{"formula": "NbO5Ta", "sg": "P2/m", "case": "hydrogen substituting for oxygen (site 2 of 6), on 1 of 20 sublattice sites", "xc": "DFT-PBEsol", "a-axis length [Å]": 5.968, "lattice parameter b [Å]": 3.625, "cell length c [Å]": 11.83, "doped-site bond distance d_avg, averaged over the 2 nearest neighbours [Å]": 1.921, "volume change per atom [%]": 5.040}
{"formula": "Al2GaN3", "sg": "P3m1", "case": "silicon substituting for gallium, on 1 of 4 sublattice sites", "xc": "DFT-PBEsol", "a-axis length [Å]": 3.107, "cell length c [Å]": 7.595, "doped-site bond distance d_avg, averaged over the 4 nearest neighbours [Å]": 1.783, "volume change per atom [%]": -1.774}